DFT results

Task: estimate the DFT-r2SCAN result for Zr at the Σ9 (114)[1-10] symmetric tilt grain boundary in bcc Mo (substituting on the most compressed Mo site, one solute atom per 0.84 nm²) (remark: this method missed its lab check).
Answer: segregation energy ΔE_seg from a bulk Mo substitutional site (negative if bound) 0.81 eV